{"formula": "Ba2TbReO6", "sg": "Fm-3m", "xc": "DFT (r2SCAN)", "remark": "4f moments left out", "logarithmic derivative of the magnetic moment with respect to volume": 0.39, "B [GPa]": 155}
{"formula": "triclinic CuC10N2H8I2Cl2", "sg": "P-1, No. 2", "xc": "r2SCAN+rVV10", "principal component of the electric field gradient at the chlorine site [×10²¹ V/m²]": 12.0, "(Vxx − Vyy)/Vzz at the Cl site": 0.39, "absolute value of the nuclear quadrupole coupling constant of chlorine [MHz]": 23.7, "highest pure quadrupole resonance frequency of chlorine [MHz]": 12.1}
{"formula": "triclinic YPSe3S", "sg": "P-1, No. 2", "xc": "r2SCAN+rVV10", "stiffness coefficient c11 [GPa]": 65.7, "stiffness coefficient c12 [GPa]": 8.3, "stiffness coefficient c13 [GPa]": 13.4, "stiffness coefficient c22 [GPa]": 57.2, "stiffness coefficient c23 [GPa]": 7.8, "stiffness coefficient c33 [GPa]": 21.5}
{"formula": "tetragonal Ba2Ag5Ga3", "sg": "P-4m2, No. 115", "xc": "DFT (r2SCAN)", "average partial charge on barium by Bader partitioning [e]": 1.28, "average partial charge on silver by Bader partitioning [e]": -0.38, "average partial charge on gallium by Bader partitioning [e]": -0.22}